Compound & Space group & Case & Functional & Remark & Result \\
\hline
TiHfNbC$_3$ (titanium hafnium niobium carbide) & #44 & - & PBEsol & - & mean atomic volume 11 Å³/atom \\
intermetallic PdZnAgCu & #99 & - & optB88-vdW & doubtful: it relaxed to a cell whose proportions differ from the given one's by over 8% & ΔE$_f$ -0.1 eV/atom \\
MgCdZn$_2$S$_4$ (magnesium cadmium zinc sulfide) & #160 & -3.6% [11-20] uniaxial strain & LDA & - & total energy per atom referenced to zero strain 5.840 meV per atom; tension-positive uniaxial stress -2.539 GPa \\
HfPt$_2$S$_5$Se & #156 & - & rVV10 & - & mean atomic volume 21 Å³/atom \\
RbCd$_4$P$_2$As & #166 & +1.5% biaxial strain parallel to (0001), zero out-of-plane strain & PBEsol & - & total energy per atom referenced to zero strain 4.231 meV per atom; mean biaxial stress (tension positive) 1.712 GPa \\
In2BiSb & P-4m2 & - & r2SCAN & - & volumetric mass density 6.308 g/cm^3; nearest-neighbor distance averaged over all atoms 2.870 Å; average distance between Sb and its 4 nearest neighbours 2.857 Å; average distance between Bi and its 4 nearest neighbours 2.908 Å \\
YCoRuP$_2$ (yttrium cobalt ruthenium phosphide) & #22 & - & HSE06 & - & mean atomic volume 14 Å³/atom \\
fluorite-type nickel disilicide & - & sheared by +6.75% between the [110] and [001] axes & r2SCAN & - & lowest optical phonon frequency at Γ (imaginary shown as negative) 288.8 cm^-1 \\